{"compound": "Y₃Ni₂Be₃Si₃", "space_group": "Imm2, No. 44", "method": "DFT (r2SCAN)", "density [g/cm³]": 4.70, "energy above competing phases [meV/atom]": 59, "cohesive energy [eV/atom]": 4.92, "states at Fermi level [per eV per atom]": 0.50}
{"compound": "BiSbO2S", "space_group": "Cmc21", "method": "DFT (r2SCAN)", "density [g/cm³]": 7.52, "energy above competing phases [meV/atom]": 48, "cohesive energy [eV/atom]": 3.72}
{"compound": "Y₅SbTe₄", "space_group": "I4/mmm, No. 139", "method": "DFT (r2SCAN)", "density [g/cm³]": 6.07, "energy above competing phases [meV/atom]": 22, "cohesive energy [eV/atom]": 4.74, "states at Fermi level [per eV per atom]": 0.56}
{"compound": "W₂MoAl₂Si₄", "space_group": "C222, No. 21", "method": "DFT (r2SCAN)", "density [g/cm³]": 8.36, "energy above competing phases [meV/atom]": 6, "cohesive energy [eV/atom]": 5.60, "states at Fermi level [per eV per atom]": 0.37}
{"compound": "K₃HoV₂O₈", "space_group": "P3̄m1, No. 164", "method": "DFT (r2SCAN)", "density [g/cm³]": 3.76, "energy above competing phases [meV/atom]": -30}
{"compound": "K4Pr2Se3S4", "space_group": "P2", "method": "r2SCAN+rVV10", "density [g/cm³]": 3.57, "energy above competing phases [meV/atom]": 23}
{"compound": "Mg₂ZrN₂", "space_group": "P3̄m1, No. 164", "method": "r2SCAN+rVV10", "density [g/cm³]": 4.10, "energy above competing phases [meV/atom]": 97, "cohesive energy [eV/atom]": 5.08, "states at Fermi level [per eV per atom]": 0.24}
{"compound": "TiNbVB₆", "space_group": "P6̄m2, No. 187", "method": "DFT (r2SCAN)", "density [g/cm³]": 5.53, "energy above competing phases [meV/atom]": 21, "cohesive energy [eV/atom]": 6.75, "states at Fermi level [per eV per atom]": 0.35}
{"compound": "KSnS₂", "space_group": "P6₃/mmc, No. 194", "method": "rev-vdW-DF2", "density [g/cm³]": 3.63, "energy above competing phases [meV/atom]": 83, "states at Fermi level [per eV per atom]": 0.71}
{"compound": "Gd₂CdO₄", "space_group": "Fd3̄m, No. 227", "method": "DFT (r2SCAN)", "density [g/cm³]": 7.24, "energy above competing phases [meV/atom]": 111, "cohesive energy [eV/atom]": 5.83}
{"compound": "Fe₃CoAs₄", "space_group": "Pm, No. 6", "method": "DFT (r2SCAN)", "density [g/cm³]": 7.87, "energy above competing phases [meV/atom]": 61, "cohesive energy [eV/atom]": 3.89, "states at Fermi level [per eV per atom]": 0.34}
{"compound": "Mn₂BeB₇", "space_group": "Pm, No. 6", "method": "DFT (r2SCAN)", "density [g/cm³]": 4.38, "cohesive energy [eV/atom]": 5.55, "states at Fermi level [per eV per atom]": 0.051}
{"compound": "In₂Ge₃SiS₂", "space_group": "P3m1, No. 156", "method": "r2SCAN+rVV10", "density [g/cm³]": 4.64, "energy above competing phases [meV/atom]": 32, "cohesive energy [eV/atom]": 3.88}
{"compound": "La₂Co₃Al₉", "space_group": "Cmcm, No. 63", "method": "DFT (r2SCAN)", "density [g/cm³]": 4.99, "energy above competing phases [meV/atom]": 65, "cohesive energy [eV/atom]": 4.33, "states at Fermi level [per eV per atom]": 0.30}
{"compound": "RuBe₂Si", "space_group": "F4̄3m, No. 216", "method": "DFT (r2SCAN)", "density [g/cm³]": 5.71, "cohesive energy [eV/atom]": 4.75, "states at Fermi level [per eV per atom]": 0.519}
{"compound": "Cu₂CdO₄", "space_group": "P4₂/mmc, No. 131", "method": "r2SCAN+U", "density [g/cm³]": 5.77, "energy above competing phases [meV/atom]": 175}